We ran r2SCAN+rVV10 on a gallium atom occupying a zinc lattice site (Ga<sub>Zn</sub>) in Ni<sub>9</sub>ZnSb<sub>2</sub> [P4/mmm] (on 1 of 4 sublattice sites) (remark: doubtful: it includes the strain energy of another functional's geometry) and found that its ΔE<sub>sub</sub> is -0.60 eV.
When the (010) facet of RbVO<sub>3</sub> [Pbcm] (22.6-Å-thick slab) is calculated with r2SCAN meta-GGA, the average nearest-neighbor distance ⟨d<sub>NN</sub>⟩ is 1.931 angstrom, the distance between the top and bottom atomic planes of the slab is 22.01 angstrom and the min. internuclear distance is 1.632 angstrom.
When a bismuth atom occupying an antimony lattice site (Bi<sub>Sb</sub>) in Sc<sub>6</sub>SbS<sub>4</sub> [P2<sub>1</sub>/m] (on 1 of 4 sublattice sites) is calculated with DFT-LDA (remark: doubtful: it includes the strain energy of another functional's geometry), the ΔE<sub>sub</sub> is 0.58 eV.
When Ag<sub>3</sub>Al<sub>4</sub> [R-3m] is calculated with EAM (force field) (remark: doubtful: it relaxed to a cell whose proportions differ from the given one's by over 8%), the cell volume per atom is 16.7 Å³ per atom.